Simulation summary

Compound	Case	Method	Remark	Optical permittivity perpendicular to c	Optical permittivity along c
wurtzite Al0.75Sc0.25N with Si on 12.5% of the cation sites and compensating vacancies on 4.17% of the cation sites	stress-free, one quasi-random Al28Sc12Si6N48 cell	r2SCAN meta-GGA	the same calculation in r2SCAN+rVV10 missed its lab check	4.82	5.00